Crystal  Space group  Case  Theory  Remark  ΔEf [eV]
Ta2NbSb  P42/mmc  neutral Sb vacancy, 32-atom cell, from the pure elements  vdW-DF3-opt2  doubtful: it includes the strain energy of another functional's geometry  4.91
Nb6WAl  Pm-3  neutral Nb-on-W antisite, 32-atom cell, from the pure elements  OFR2  doubtful: it includes the strain energy of another functional's geometry  0.14
ScAl2  Cmmm  V_Al^0, Al-rich case, periodic cell with 72 atoms  PBEsol  doubtful  1.52
Sr2MgIr4Sb3  P-4m2  Mg_Sb^0 (4-fold site), 30-atom supercell, elemental reference states  PET-MAD-S 1.6 (machine-learned potential)  -  1.37
TiRh4Zn2Ge  P4/mmm  neutral Ti-on-Rh antisite, 32-atom cell, from the pure elements  rev-vdW-DF2  doubtful: it includes the strain energy of another functional's geometry  1.34
Be3CdZn3S7  R3m  neutral Zn-on-Be antisite (site 1 of 3), 42-atom cell, from the pure elements  BEEF-vdW  doubtful: it includes the strain energy of another functional's geometry  0.31
Zn2Cr3AlSe8  R-3m  neutral Zn vacancy, 28-atom cell, from the pure elements  r2SCAN  -  2.65
InGaBP3  Cm  V_In^0, 36-atom supercell, elemental reference states  MACE-MPA-0 (machine-learned potential)  -  1.23
YSc4AlN6  Pmm2  neutral N vacancy (site 2 of 6), 48-atom cell, from the pure elements  r2SCAN  -  3.01
Ta2NbMoCo8  P3m1  V_Ta^0 (next to 12 Co, 1 Mo and 3 Nb), 36-atom supercell, elemental reference states  PBEsol  -  3.06
Rb2Pt3S4  Fmmm  H_i^0, 36-atom supercell, elemental reference states  MACE-MPA-0 (machine-learned potential)  doubtful: it relaxed to a cell whose proportions differ from the given one's by over 8%  0.54
Pd3Se  P1  neutral Se vacancy, 32-atom cell, Se-rich  SevenNet-0 (machine-learned potential)  -  0.75
SrPd2GeP  I4mm  neutral Ge vacancy, 25-atom cell, from the pure elements  PBEsol  -  1.46
Ca4Ga2Al  R-3m  Ga_i^0, 28-atom supercell, elemental reference states  SCAN+rVV10  doubtful: it includes the strain energy of another functional's geometry  -1.13
Ti2NbCN2  I4mm  neutral Ti vacancy (next to 1 C and 5 N), 54-atom cell, from the pure elements  optPBE-vdW  doubtful: it includes the strain energy of another functional's geometry  3.63
Ba2TiNbO6  Fm-3m  V_Ba^0, 40-atom supercell, elemental reference states  HSE06  doubtful: it includes the strain energy of another functional's geometry  3.29
monazite-type CaSO4  P21/c  neutral O interstitial, 24-atom cell, from the pure elements  LDA  doubtful: it includes the strain energy of another functional's geometry  1.91
Ga3AlP3As  Pm  neutral P vacancy (next to 4 Ga), 32-atom cell, from the pure elements  r2SCAN+SOC  -  3.71
Ti2MoC2Si  P63mc  V_C^0 (next to 6 Ti), 48-atom supercell, elemental reference states  r2SCAN+D3(BJ)  -  2.30
CsKCd2P2  P-3m1  neutral Cs vacancy, 24-atom cell, from the pure elements  HSE06  doubtful: it includes the strain energy of another functional's geometry  2.05
K3Ta2PbO9  P-3m1  V_O^0 (next to 2 Ta), 30-atom supercell, elemental reference states  r2SCAN  -  0.20
Nb2RhAl3  P63/mmc  neutral Rh-on-Al antisite, 36-atom cell, from the pure elements  WC  doubtful: it includes the strain energy of another functional's geometry  0.38
MgCu2SnTe4  P-42m  Te_Sn^0, 32-atom supercell, elemental reference states  r2SCAN  -  1.54
KIn2ClBr2  I4/mmm  neutral K vacancy, 30-atom cell, from the pure elements  PET-OMAD-S (machine-learned potential)  -  2.28
Pd5Ag2Te  I4mm  V_Ag^0, 32-atom supercell, elemental reference states  r2SCAN+D3(BJ)  -  1.07
ordered La3Sn0.5Ge0.5  P4/mmm  V_La^0 (next to 8 La and 4 Sn), 32-atom supercell, elemental reference states  r2SCAN  -  1.19
W3B  Cmcm  neutral H interstitial, 24-atom cell, B-rich  PBEsol  -  -0.14
Ag2SnSiTe4  Fmm2  V_Te^0 (site 1 of 2), 32-atom supercell, elemental reference states  r2SCAN  -  1.19
B2NP  R3m  neutral B-on-P antisite (site 2 of 2), 32-atom cell, from the pure elements  optB88-vdW  doubtful: it includes the strain energy of another functional's geometry  0.52
Au4Cu3In  C2/m  Au_In^0, 32-atom supercell, elemental reference states  r2SCAN+SOC  doubtful  0.46
MgAl2Se4  I-4  Al_i^0, 35-atom supercell, elemental reference states  PBEsol+D3(BJ)  doubtful: it includes the strain energy of another functional's geometry  2.70
Pb3Se2Te  P-3m1  V_Pb^0 (next to 6 Se), 24-atom supercell, elemental reference states  HSE06  doubtful: it includes the strain energy of another functional's geometry  2.71